DFT results

* double perovskite Ba2MnWO6 [Fm-3m], gap: HSE06, wavelength: 285, period: 100, width: 30, height: 150: Meep, on r2SCAN+U with the gap of HSE06 wire grid polarizer contrast ratio at 285 nm 0.4 dB, TM transmittance of the wire-grid polarizer at 285 nm 98 %